Simulation summary

- Cu₈Ge₃ (C2/m, monoclinic): r²SCAN single-crystal elastic constant C44 29.9 GPa, single-crystal elastic constant C55 42.2 GPa, single-crystal elastic constant C66 54.2 GPa, single-crystal elastic constant C15 -19.1 GPa, single-crystal elastic constant C25 3.3 GPa, single-crystal elastic constant C35 2.1 GPa
- NaAgMgBr4 (Imma): r2SCAN+rVV10 shifted to the HSE06 gap refractive index for 589 nm light polarised parallel to the a-axis 1.86, refractive index along the b axis at 589 nm 1.86, refractive index along the c axis at 589 nm 1.88
- TcI4 (P2/c): r2SCAN+rVV10 number of electrons in occupied 4d states per Tc atom 5.7, band center ε_4d − E_VBM of occupied Tc states -2.76 eV, number of electrons in occupied 5p states per I atom 5.1, band center ε_5p − E_VBM of occupied I states -2.10 eV
- FrMo3O8 (P-3m1): r2SCAN+U shifted to the HSE06 gap n(E ⊥ c) at 589 nm 2.29, refractive index along the c axis at 589 nm 2.14
- Ca₃Cu₃(AsO₄)₄ (C2, monoclinic): r²SCAN Js 0.033 T
- CaSF (Cmce, orthorhombic): r2SCAN shifted to the HSE06 gap static index of refraction (electronic only) 2.03, high-frequency dielectric constant ε∞ 4.11, optical constant n at 589 nm 2.10, birefringence in the long-wavelength limit 0.289, birefringence value (Δn) at λ = 589 nm 0.340, direct absorption onset at α = 1 μm⁻¹ 3.32 eV
- Li₂AgBiI₆ (R3, rhombohedral): r2SCAN+rVV10 band center ε_5p − E_VBM of occupied I states -1.77 eV
- C12H22CdN4O14 (P-1): r2SCAN+rVV10 Cd-site Vzz -8.59 ×10²¹ V/m², EFG asymmetry parameter η at the Cd site 0.63
- KTlAu₂Te₂ (P-3m1, trigonal): r2SCAN+rVV10 computed energy gap including spin-orbit interaction 0.00 eV
- CoPdPt14 (Amm2): r²SCAN heat of formation 0.00 eV atom⁻¹
- CsNaN₄ (I4₁/amd, tetragonal): r²SCAN heat of formation -0.14 eV atom⁻¹
- HfTi₂MnCo₈ (R3m, rhombohedral): r²SCAN number of electrons in occupied 3d states per Co atom 7.8, cobalt 3d band centre (filled states only, Fermi level at zero) -2.73 eV
- SrBi₄Fe₅O₁₅ (P1, triclinic): r2SCAN+U magnetization M 0.16 μB per atom
- BaAgScSe2S (Cmcm): r²SCAN G-modulus 30.7 GPa, Young's modulus (Y) 77.5 GPa, negative ratio of transverse to axial strain 0.26, ρ_calc 5.42 g/cm3, bulk modulus (K) 54.2 GPa, universal anisotropy index A^U 0.08
- Ta₅Al₃C (P6₃/mcm, hexagonal): r²SCAN (remark: metallic, and in good metals electrons carry most of the heat) electron thermal conductivity ke at room temperature (WF law) 16 W/m·K, Pugh's ratio B/G 1.51, longitudinal acoustic velocity 5.59 km s⁻¹, speed of sound (transverse waves) 3.32 km s⁻¹, average speed of sound 3.67 km s⁻¹, Debye characteristic temperature 440 K, κ_min 1.1 W/m·K
- SrMg3I8 (R-3m): r2SCAN+rVV10 mean Bader charge on strontium atoms 1.51 e, mean Bader charge on magnesium atoms 1.68 e, mean Bader charge on iodine atoms -0.82 e
- Mo₂Co₆P₃ (Pmmn, orthorhombic): r²SCAN density of states at the Fermi level 0.70 per eV per atom
- CaLa₂In₃Te₆ (C2/m, monoclinic): r2SCAN+rVV10 La quadrupolar coupling constant CQ (absolute value) 2.32 MHz, highest nuclear quadrupole resonance frequency of lanthanum 0.456 MHz
- CuAuAl₂ (Pmm2, orthorhombic): r²SCAN bulk modulus 123 GPa
- Hg₂GeSe (Pmn2₁, orthorhombic): r2SCAN+rVV10 interband part of Im ε(ω) at a photon energy of 3 eV 15, interband part of Im ε(ω) at a photon energy of 5 eV 6.2
- TlAcS2 (R-3m): r2SCAN+rVV10 bulk modulus 43 GPa
- Ca₈P₂N₃ (C2/m, monoclinic): r²SCAN G-modulus 25.0 GPa, Young's modulus (Y) 64.6 GPa, negative ratio of transverse to axial strain 0.29, ρ_calc 2.33 g/cm3, bulk modulus (K) 51.0 GPa, universal anisotropy index A^U 1.1
- LiMgSbO₄ (Imma, orthorhombic): r²SCAN number of electrons in occupied 5s states per Sb atom 0.8, band center ε_5s − E_VBM of occupied Sb states -7.39 eV, number of electrons in occupied 5p states per Sb atom 1.1, band center ε_5p − E_VBM of occupied Sb states -4.11 eV, number of electrons in occupied 2p states per O atom 5.2, band center ε_2p − E_VBM of occupied O states -1.88 eV
- YAg₂InS₄ (Imma, orthorhombic): r²SCAN Y-site Vzz -2.46 ×10²¹ V/m², EFG asymmetry parameter η at the Y site 0.14, In-site Vzz 6.90 ×10²¹ V/m², EFG asymmetry parameter η at the In site 0.23, In quadrupolar coupling constant CQ (absolute value) 129 MHz, highest nuclear quadrupole resonance frequency of indium 21.4 MHz